When Ge2Y in P6/mmm, No. 191 (on the lattice of YSi2) is calculated with HSE, the calculated electronic band gap is 0.00 eV. In the lab, unstrained Ge2Y (Cc (tetragonal), I41/amd) shows a band gap of 0 eV (a metal, no gap). When CsK3Cl4 in Cmmm (+3% biaxial strain in the (010) plane) is calculated with M11, the calculated electronic band gap is 10.41 eV.